Simulation summary

[r2SCAN meta-GGA] Al2 Mg4 Te7 (space group P2_1, monoclinic): volume = 34 A^3/atom
[DFT (PBEsol)] Be1 Cu1(110) surface (space group Pm-3m, cubic): work function Φ = 5.2 eV